Computed values

Crystal & Symmetry & Method & Result \\
\hline
NdO$_{3}$Sc & P6$_{3}$cm, #185 & r2SCAN & formation enthalpy -3.72 eV/atom \\
Cu$_{2}$Ge$_{3}$O$_{8}$ & C2/m, #12 & r2SCAN+U & cell volume per atom 10.3 Å^3/atom \\